* chalcostibite CuSbS₂ in Pnma, vanadium incorporated on the Sb sublattice, 1/8 substitution: TPSSh calculated occupied-unoccupied gap 0.868 eV, total magnetization of the cell 2 μ_B, maximum site-projected spin moment 1.927 μ_B
* Mg2FeTaO6 in R3, Mn substituting for Fe, 1 in 4: DD-r2SCANH (remark: not the ground state) calculated occupied-unoccupied gap 2.752 eV, total magnetization of the cell 19 μ_B, maximum site-projected spin moment 4.146 μ_B
* triclinic Pb₈Sn₂S₅Se₅ in P-1, point defect Sn_Pb⁰ (site 4 of 4), supercell size: 40 atoms: DFT (PBEsol) calculated occupied-unoccupied gap 0.071 eV
* CdHg3SeTe3 in Amm2: HSE06 hybrid DFT calculated occupied-unoccupied gap 0.120 eV
* Cs4HF3 in Pm-3m, neutral Cs vacancy (next to 6 F), 32-atom cell: r2SCAN meta-GGA calculated occupied-unoccupied gap 0.000 eV
* tetragonal HgSe in P4₂/mnm, point defect Li_Hg, 1/16 substitution: DFT (PBEsol) calculated occupied-unoccupied gap 0.000 eV
* triclinic Ga₂Al₆B₈CN₁₅ in P1: DFT-LDA (remark: doubtful) calculated occupied-unoccupied gap 0.000 eV
* PbSnSSe in P21/m, Te substituting for Se, 1 in 8: DFT (PBEsol) calculated occupied-unoccupied gap 0.000 eV
* monoclinic In₃N₂P in Cc, point defect As_P, 1/6 substitution: r2SCAN meta-GGA calculated occupied-unoccupied gap 0.000 eV
* Zr2SnPtSe8 in P3m1: optPBE-vdW calculated occupied-unoccupied gap 0.134 eV
* rhombohedral Sc₄Al₃N₇ in R3m, point defect C_N (site 2 of 7), doped with 4.76% carbon: DFT-LDA calculated occupied-unoccupied gap 0.000 eV
* In5GaN6 in P2, neutral H interstitial, 24-atom cell: HLE17 calculated occupied-unoccupied gap 0.000 eV
* tetragonal HgGa₂Po₄ in I-4, point defect Zn_Ga (site 1 of 2), 1/10 substitution: DFT-LDA calculated occupied-unoccupied gap 0.000 eV
* triclinic Al₆PAsSb₄ in P1, point defect Se_P, 1/4 substitution: HSE06 hybrid DFT calculated occupied-unoccupied gap 0.000 eV
* trigonal In₂GaAlAs₄ in P3m1: DFT (PBEsol) calculated occupied-unoccupied gap 0.000 eV
* orthorhombic InGaAsSb in Pmn2₁, point defect Pb_Ga, 1/8 substitution: HSE06 hybrid DFT calculated occupied-unoccupied gap 0.000 eV